Simulation summary

Compound, Symmetry, System, Functional, Result
trigonal RbNaTeBr6, P312, -, PBEsol, formation energy -1.1 eV/atom
orthorhombic MgIn3Ga2O8, Imm2, -, r2SCAN, average bond length from In to its 4 closest atoms 2.166 Å
Mn2Ni3Si, P63/mmc, "Al substituting for Si, 1 in 6", PBEsol+DMFT, maximum dynamically screened moment of a d shell in the paramagnetic state 3.523 μB; maximum short-time (τ = 0) d-shell moment 3.684 μB
monoclinic Ag2CdSiS3Se, Cm, "(0 1 0) face, 11.7 Å thick", PBEsol, E_vac − E_CBM 4.5 eV
triclinic La2W2O9, -, "Sc replacing La (site 1 of 2), substitution level 1/4", r2SCAN, theoretical maximum gap around the Fermi energy 3.365 eV; theoretical highest occupied to lowest unoccupied eigenvalue gap 3.365 eV
rhombohedral K5AuBi2, R-3m, "neutral K-site vacancy (next to 6 Bi and 8 K), 32-atom supercell", B1WC, largest atomic spin magnetic moment 0.061 μB
TiNbZn2, P4/mmm, "neutral Nb vacancy, 32-atom cell", r2SCAN, electronic DOS in a window of about ±0.4 eV centered on the Fermi energy 0.705 states/eV per atom
rhombohedral Sc4Pt2PdAg, R-3m, "neutral Sc-site vacancy (8-fold site), 32-atom host supercell, chemical potentials taken from the elemental phases", r2SCAN, ΔEf 2.0 eV